AuMnSe4 (P2/m, #10) by hybrid DFT (HSE06) → theoretical energy gap for one spin direction 0.86 eV
Ba2KF6 (Immm, #71) by hybrid DFT (HSE06) → theoretical energy gap for one spin direction 8.90 eV
CrInBr2Cl (P4/mmm, #123) by hybrid DFT (HSE06) → theoretical energy gap for one spin direction 3.42 eV
FeCoSr2O6 (I4/mmm, #139) by hybrid DFT (HSE06) → theoretical energy gap for one spin direction 1.69 eV